r2SCAN meta-GGA gives CaBi4Si3O13 in No. 173 an electron effective mass for density of states calculations of 4.6 m₀, a N_c at 300 K of 2.5e+20 cm^-3, an energy of the next conduction band above the lowest one of 0.00 eV, a m_h* of 2.3 m₀, a density-of-states mass m_d* for holes of 7.0 m₀ and an effective DOS N_v (T = 300 K) of 4.7e+20 cm^-3. r2SCAN meta-GGA predicts that intermetallic CaSc3Ag4 in No. 123 has a reflectivity at 450 nm of 38 %, a reflectivity at 550 nm of 44 %, a reflectivity at 633 nm of 49 % and a reflectivity at 650 nm of 50 %. HSE06 hybrid DFT predicts that ordered YTe0.5Se0.375S0.125 in No. 166 has a computed E_g (with SOC) of 0.00 eV. r2SCAN meta-GGA predicts that Sr2Pt4Al3Si in P-4m2 has an unscreened Drude plasma energy of 4.58 eV, an unscreened plasma energy (minimum over polarisation directions) of 2.90 eV, a lowest plasmon energy of 12.38 eV, a quasi-static Q_LSPR (−ε_1/ε_2) at 633 nm of 0.57, a solar energy absorption of an opaque layer of 33 % and a luminous transmittance T_lum for a 10 nm thin film of 32 %.